DFT results

Q: What does r²SCAN give for AlBa5 (#123)?
A: The mean atoms-in-molecules (AIM) charge on Ba is 0.33 e and the mean atoms-in-molecules (AIM) charge on Al is -1.59 e.

Q: What does r2SCAN+rVV10 give for Sc2LaNa3Se6 (#12)?
A: The mean atoms-in-molecules (AIM) charge on Na is 0.86 e, the mean atoms-in-molecules (AIM) charge on La is 1.83 e, the mean atoms-in-molecules (AIM) charge on Sc is 1.83 e and the mean atoms-in-molecules (AIM) charge on Se is -1.34 e.

Task: estimate the r²SCAN result for AgPdZr (#194).
Answer: mean atoms-in-molecules (AIM) charge on Zr 1.70 e, mean atoms-in-molecules (AIM) charge on Pd -1.23 e and mean atoms-in-molecules (AIM) charge on Ag -0.48 e

Q: What does r²SCAN give for Hf2Bi (C2/m)?
A: The mean atoms-in-molecules (AIM) charge on Hf is 0.61 e and the mean atoms-in-molecules (AIM) charge on Bi is -1.22 e.

Task: estimate the r²SCAN result for CaAu6Zn6 (Immm).
Answer: mean atoms-in-molecules (AIM) charge on Ca 1.45 e, mean atoms-in-molecules (AIM) charge on Au -0.65 e and mean atoms-in-molecules (AIM) charge on Zn 0.40 e

Task: estimate the r2SCAN+rVV10 result for C2H12B2N2 (P21/c).
Answer: mean atoms-in-molecules (AIM) charge on C -0.27 e, mean atoms-in-molecules (AIM) charge on H -0.07 e, mean atoms-in-molecules (AIM) charge on B 1.97 e and mean atoms-in-molecules (AIM) charge on N -1.28 e

Task: estimate the r²SCAN result for PtIrMg4La2 (#38).
Answer: mean atoms-in-molecules (AIM) charge on La 1.23 e, mean atoms-in-molecules (AIM) charge on Mg 1.06 e, mean atoms-in-molecules (AIM) charge on Ir -3.53 e and mean atoms-in-molecules (AIM) charge on Pt -3.17 e

Q: What does r²SCAN give for La3Zn8Al3 (Immm)?
A: The mean atoms-in-molecules (AIM) charge on La is 1.39 e, the mean atoms-in-molecules (AIM) charge on Zn is -0.59 e and the mean atoms-in-molecules (AIM) charge on Al is 0.20 e.

Task: estimate the r2SCAN+rVV10 result for La4O4ICl3 (#99).
Answer: mean atoms-in-molecules (AIM) charge on La 2.11 e, mean atoms-in-molecules (AIM) charge on O -1.34 e, mean atoms-in-molecules (AIM) charge on I -0.69 e and mean atoms-in-molecules (AIM) charge on Cl -0.79 e

Q: What does r²SCAN give for Al2PtZr6 (#189)?
A: The mean atoms-in-molecules (AIM) charge on Zr is 0.90 e, the mean atoms-in-molecules (AIM) charge on Pt is -2.46 e and the mean atoms-in-molecules (AIM) charge on Al is -1.46 e.

Task: estimate the r²SCAN result for Pd2CeP2 (#139).
Answer: mean atoms-in-molecules (AIM) charge on Ce 1.60 e, mean atoms-in-molecules (AIM) charge on Pd -0.24 e and mean atoms-in-molecules (AIM) charge on P -0.56 e

Q: What does r²SCAN give for BaMg2AgAu4 (R-3m)?
A: The mean atoms-in-molecules (AIM) charge on Ba is 1.34 e, the mean atoms-in-molecules (AIM) charge on Mg is 1.59 e, the mean atoms-in-molecules (AIM) charge on Ag is 0.02 e and the mean atoms-in-molecules (AIM) charge on Au is -1.14 e.